Computed values

Task: estimate the optB88-vdW//r2SCAN+rVV10 result for the reaction Si-H* + Ru(PhEt)(Et-chd) → Si-Ru(PhEt)(Et-chd·H)* (Ru(PhEt)(Et-chd) = (1-ethyl-1,4-cyclohexadiene)(ethylbenzene)ruthenium) on 4H-SiC(0001) surface with each outermost Si atom capped by a single H (0.98 nm² cell) (remark: not checked against measurements; on the hexagonally stacked one of this polytype's two terraces).
Answer: reaction energy from the separated reactants to the adsorbed products, with the surface annealed 0.33 eV

Task: estimate the transition-state theory on HSE06-D3(BJ)//r2SCAN+rVV10 result for hydridodimethylaluminium adsorbed on a full inhibitor layer of (dimethylamino)trimethylsilane (bound by SiMe3(NMe2) + H* → SiC3H9* + C2H7N; 2.8 per nm²) on amorphous SiO2 film surface with an areal OH density of 4.1/nm² (1.45 nm² cell, gas at 10 Pa) (remark: not checked against measurements; one patch of a glass that a learned potential made; the slab has a lower form; with estimated vibrations).
Answer: log10 of the equilibrium fractional coverage by the intact molecule at 250 °C, ignoring reactions -8.7